Simulation summary

amorphous In-Ga-Zn oxide (In:Ga:Zn = 2:3:1), O atom (bonded to 2 In and 2 Ga at 1.87 to 2.18 Å), defect-free, quenched sample 4 / r2SCAN with semicore states (remark: such values missed their lab check; a learned potential made the glass) / quadrupole coupling C_Q of ¹⁷O 2.08 MHz
nickel disilicide (NiSi₂) (Fm3̄m, No. 225), osmium interstitial migration / r²SCAN (remark: not checked against measurements) / migration barrier (in all three dimensions) 4.53 eV / solution energy at the highest saddle (against bulk Os) 5.12 eV
SiH₂I₂_ad on the NiSi(111) facet terminated by both Ni and Si and already bearing PF₃ at a surface density of 2.6 nm⁻², supercell area of 1.16 nm² / r2SCAN+rVV10//rev-vdW-DF2 (remark: the same calculation in rev-vdW-DF2 missed its lab check on clean surfaces; it may split as it lands; an adsorbed state may be short-lived) / change in adsorption energy from the clean surface (positive if weaker) 0.22 eV
glassy In₂O₃, O atom (bonded to 3 In; 3.66 Å from the defect) at interstitial H (charge +1; as a hydroxyl; nearest metals In at 2.4 Å, In at 2.7 Å, In at 2.8 Å, In at 2.9 Å and In at 3.7 Å) / HSE06 on r2SCAN geometries (remark: such values missed their lab check; a learned potential made the glass) / quadrupole coupling C_Q of ¹⁷O 5.23 MHz
cobalt disilicide (CoSi₂) (Fm3̄m, No. 225), beryllium interstitial migration / r²SCAN / Bader charge of Be (in the lowest state) 1.66 e / magnetic moment of Be (in the lowest state) 0 μB / relaxation volume (in the lowest state) 2.7 Å³ / shortest Be-Si distance (in the lowest state) 2.40 Å / shortest Be-Co distance (in the lowest state) 2.59 Å
Ru substituting for Al at the coincidence interface of Al₃Sc(111) with two sheets of graphene, energetically most stable site, solute density 1 per 0.87 nm², commensurate at 3:16 surface cells, rotated through 30°, graphene lattice strained by 1.8% and 1.8% / r2SCAN+rVV10 (remark: an idealized interface, with no sites tried inside the graphene; a lower, rearranged form isn't counted) / shortest Ru-Al distance from the solute 2.78 Å / shortest Ru-Sc distance from the solute 2.83 Å / Bader charge of the Ru solute -2.31 e / Voronoi volume of the Ru solute 16.0 Å³
amorphous In-Zn oxide (In:Zn = 2:1), In atom (bonded to 5 O and 1 H; to 5 O without the defect; 2.04 Å from the defect) at an O vacancy holding one H (charge -1; as H on metal; the missing O was bonded to 4 In; nearest metals In at 1.7 Å, In at 2.4 Å, In at 2.5 Å, In at 2.5 Å and Zn at 2.8 Å) / r²SCAN (remark: not checked against measurements; a learned potential made the glass; it may ionize in a larger cell; metals trap two of the electrons, and in HSE06 such forms are almost never as stable as charge +1; includes a lasting rearrangement of the glass; without the cell's charged background, about 0.2 eV higher per unit of positive charge; with the core hole its sign may differ) / initial-state In 1s binding-energy shift (relative to its element's mean in the defect-free film) 0.35 eV / initial-state In 1s binding-energy shift (relative to the same atom without the defect) 0.38 eV
clean RuAl(110) slab, C atom (bonded to 3 H and Si; one of 6 alike) of intact adsorbed SiMe3(NHSiMe3), coverage = 1.00/nm2 / PBEsol ΔSCF on r2SCAN+rVV10 geometries (remark: not checked against measurements; at best metastable, as a reacted form is lower; the hole is probably overscreened in this small cell; a charge-transfer final state, so the main line may lie higher) / core-level C 1s binding-energy shift (relative to C bonded to 3 H and Si in gaseous SiMe3(NHSiMe3), after adding the adsorbate-free surface's work function) 0.07 eV